In experiments on Ni2Ge (P63/mmc), a = 3.934, c = 5.056 Å (B8_1). DFT-PBEsol predicts that dinickel germanide (space group P6₃/mmc, No. 194) has a theoretical density of 9.201 g/cm3, an average nearest-neighbor distance of 2.365 Å, a lattice parameter along the a axis of 3.974 Å, a c lattice constant of 5.014 Å and a Ge-site bond length averaged over the 11 nearest neighbours of 2.508 Å.

DFT-PBEsol predicts that Mo1 N2 Nb1 (space group Pmm2, No. 25) has a theoretical density of 8.809 g/cm3, an average nearest-neighbor distance of 2.185 Å, a lattice parameter along the a axis of 2.832 Å, a b of 2.886 Å, a c lattice constant of 5.001 Å and a Nb-site bond length averaged over the 6 nearest neighbours of 2.190 Å.

When Ba1 Bi2 Mg2 (P-3m1) is measured, the density is 5.95 g/cm³ (Al2CaSi2 type, X-ray density) and a = 4.86, c = 8.22 Å (Al2CaSi2 type, X-ray diffraction). DFT-PBEsol predicts that Ba1 Bi2 Mg2 (space group P3̄m1, No. 164) has a theoretical density of 6.024 g/cm3, an average nearest-neighbor distance of 3.069 Å, a lattice parameter along the a axis of 4.851 Å, a c lattice constant of 8.168 Å and a Ba-site bond length averaged over the 6 nearest neighbours of 3.520 Å.

DFT-PBEsol gives Ba2ZrTiO6 (space group Fm-3m) (-0.5% uniaxial strain along [001]) a theoretical density of 6.263 g/cm3, an average nearest-neighbor distance of 2.170 Å, a minimum first-shell distance around Ti of 1.972 Å, a longest center-to-vertex distance in the Ti coordination polyhedron of 1.987 Å and a strain averaged over the two transverse directions of 0.118 %.

DFT-PBEsol gives RhIr5Al6 (space group P4/mmm) a theoretical density of 12.73 g/cm3, an average nearest-neighbor distance of 2.582 Å, a lattice parameter along the a axis of 2.987 Å, a c lattice constant of 17.93 Å and an Ir-site bond length averaged over the 8 nearest neighbours of 2.591 Å.

DFT-PBEsol predicts that Au3 Bi4 In1 (space group P3̄m1, No. 164) has a theoretical density of 12.12 g/cm3, an average nearest-neighbor distance of 2.894 Å, a lattice parameter along the a axis of 4.596 Å, a c lattice constant of 23.10 Å and an average distance from the Bi site to its first coordination shell of 3.097 Å.

PBE+D3(BJ) predicts that lithium tetrabromoaluminate (space group P4̄m2, No. 115) has a theoretical density of 3.988 g/cm3, an average nearest-neighbor distance of 2.491 Å, a lattice parameter along the a axis of 4.339 Å, a c lattice constant of 7.819 Å and a Br-site bond length averaged over the 2 nearest neighbours of 2.491 Å.

DFT-r2SCAN predicts that Ba1 O6 Sn1 Sr1 Zr1 (space group P4₂/mmc, No. 131) has a theoretical density of 6.240 g/cm3, an average nearest-neighbor distance of 2.228 Å, a lattice parameter along the a axis of 5.848 Å and a c lattice constant of 8.263 Å.